Crystal	Space group	System	Theory	Remark	Result
rocksalt ZnO	-	(001) in-plane biaxial strain of +4.5%, no out-of-plane cell relaxation	PET-OMAD-S (machine-learned potential)	-	strain energy Es 39.92 meV per atom; average of the two in-plane principal stresses (tension taken as positive) 13.29 GPa
Ta6CN2	P312	+2.4% uniaxial strain along [0001], other dimensions held	PET-OMAD-S (machine-learned potential)	-	strain energy Es 9.879 meV per atom; uniaxial stress (+ tensile, − compressive) 9.590 GPa
PtZrSi	Pnma, No. 62	shear strain of +1.5% between the [100] and [001] directions	DFT (PBE)	-	strain energy Es 1.180 meV per atom; shear stress 1.553 GPa
Li2TeO3	Cc, No. 9	(100) in-plane biaxial strain of +0.5%	DFT-LDA	-	strain energy Es 0.103 meV per atom; average of the two in-plane principal stresses (tension taken as positive) 0.554 GPa
In4PAs3	R3m, No. 160	+1.2% strain applied along the [11-20] axis	MACE-MPA-0 (machine-learned potential)	-	strain energy Es 0.785 meV per atom; uniaxial stress (+ tensile, − compressive) 0.723 GPa
AlSb	F-43m	+3% biaxial strain in the (001) plane, other dimensions held	DFT (PBEsol)	-	strain energy Es 18.80 meV per atom; average of the two in-plane principal stresses (tension taken as positive) 3.182 GPa
beta-GaS	P63/mmc, No. 194	(0001) in-plane biaxial strain of +2%	PBE+D3(BJ)	doubtful	strain energy Es 6.476 meV per atom
PdCs2I6	I4/mmm, No. 139	(001) in-plane biaxial strain of -0.5%	MACE-MPA-0 (machine-learned potential)	-	strain energy Es 0.179 meV per atom; average of the two in-plane principal stresses (tension taken as positive) -0.130 GPa
Sc2YLaO6	P-3m1, No. 164	(0001) in-plane biaxial strain of +1.5%	DFT-LDA	-	strain energy Es 4.478 meV per atom; average of the two in-plane principal stresses (tension taken as positive) 3.550 GPa
γ-H2CdO2	-	[100] axis strained by +2%, remaining dimensions unchanged	DFT (PBEsol)	-	strain energy Es 0.936 meV per atom; uniaxial stress (+ tensile, − compressive) 1.688 GPa
AlInPSb	P3m1, No. 156	(11-20) in-plane biaxial strain of -2%	PET-MAD-S 1.6 (machine-learned potential)	-	strain energy Es 7.197 meV per atom; average of the two in-plane principal stresses (tension taken as positive) -2.147 GPa
GaInO3	R3c, No. 161	(10-10) in-plane biaxial strain of +1%	MACE-MPA-0 (machine-learned potential)	-	strain energy Es 1.801 meV per atom; average of the two in-plane principal stresses (tension taken as positive) 2.497 GPa
InAl7N4P4	Cm, No. 8	(010) in-plane biaxial strain of +2%	PET-MAD-S 1.6 (machine-learned potential)	-	strain energy Es 9.523 meV per atom; average of the two in-plane principal stresses (tension taken as positive) 4.874 GPa
Co5PtFeMn	Pmmm, No. 47	[001] axis strained by -3.6%, remaining dimensions unchanged	SevenNet-0 (machine-learned potential)	-	strain energy Es 12.88 meV per atom; uniaxial stress (+ tensile, − compressive) -10.33 GPa
wurtzite CdSe	P63mc	-2% uniaxial strain along [0001]	bond-order (force field)	-	strain energy Es 2.226 meV per atom; uniaxial stress (+ tensile, − compressive) -1.357 GPa
ZnCd2MgS4	P3m1, No. 156	-2.4% strain applied along the [11-20] axis	DFT (PBEsol)	-	strain energy Es 2.519 meV per atom; uniaxial stress (+ tensile, − compressive) -1.399 GPa
In3AlN4	R3m	-2% biaxial strain in the (10-10) plane	DFT (PBEsol)	-	strain energy Es 9.604 meV per atom; average of the two in-plane principal stresses (tension taken as positive) -5.310 GPa
WMoO4	P-6m2	+1% uniaxial strain along [1-100]	PBE+D3(BJ)	-	strain energy Es 1.488 meV per atom; uniaxial stress (+ tensile, − compressive) 4.331 GPa
α-quartz GeO2	-	(10-10) in-plane biaxial strain of -2%	PET-OMat-S (machine-learned potential)	-	strain energy Es 2.984 meV per atom; average of the two in-plane principal stresses (tension taken as positive) -1.673 GPa
Ti5C2N3	C2/m, No. 12	(001) in-plane biaxial strain of +1.5%, no out-of-plane cell relaxation	GFN1-xTB (tight binding)	-	strain energy Es 7.902 meV per atom; average of the two in-plane principal stresses (tension taken as positive) 8.156 GPa
TiSnPbSrO6	I-4, No. 82	(100) in-plane biaxial strain of -1.5%	PET-OMat-S (machine-learned potential)	-	strain energy Es 5.569 meV per atom; average of the two in-plane principal stresses (tension taken as positive) -4.640 GPa
PdPt3	Cmmm, No. 65	+1% strain applied along the [100] axis	CHGNet 0.3.0 (machine-learned potential)	-	strain energy Es 0.375 meV per atom; uniaxial stress (+ tensile, − compressive) 0.700 GPa
fluorite CaF2	-	(001) in-plane biaxial strain of +2%, no out-of-plane cell relaxation	DFT (PBE)	-	strain energy Es 6.265 meV per atom; average of the two in-plane principal stresses (tension taken as positive) 3.546 GPa
ZrGeO4	Pmn21, No. 31	(100) in-plane biaxial strain of -1.5%	PET-OMAD-S (machine-learned potential)	-	strain energy Es 5.553 meV per atom; average of the two in-plane principal stresses (tension taken as positive) -5.449 GPa